Simulation summary

| formula | symmetry | case | method | net spin moment of the cell [μB] | largest spin moment on one atom [μB] | largest orbital moment on one atom, in size [μB] |
|---|---|---|---|---|---|---|
| rhombohedral ZrGe2N4 | R3m, rhombohedral | Fe_{Ge} center (3-fold site), 1 out of 8 | PBEsol+SOC | 3.999 | 3.044 | 0.011 |